[LAK on r2SCAN geometries] amorphous-phase InGaZnO4, Zn atom (bonded to 4 O; 3.67 Å from the defect) at interstitial H (charge -1; as H on metal; nearest metals Ga at 1.7 Å, Zn at 1.7 Å, Ga at 3.0 Å, In at 3.3 Å and Ga at 3.4 Å) (remark: such values missed their lab check; a learned potential made the glass; the structure isn't a minimum in HSE06; usually not the lowest form at this charge): electric quadrupole interaction constant C_Q(⁶⁷Zn) = 31.4 MHz